Al5Mo in No. 167 by r²SCAN + defect scattering theory (remark: not checked against measurements; this defect holds the excess only above a site fraction of about 9e-06 at 400 °C) => residual resistivity per at.% of excess Mo (dilute limit, with Mo on Al's site as the compensating defect, at the 12c Al site) 51.4 μΩ cm
Mo3Al in Pm-3n by PBEsol + defect scattering theory (remark: not checked against measurements) => residual resistivity per at.% of excess Mo (dilute limit, with Mo on Al's site as the compensating defect) 41.9 μΩ cm, residual resistivity per at.% of excess Al (dilute limit, with Al on Mo's site as the compensating defect) 34.4 μΩ cm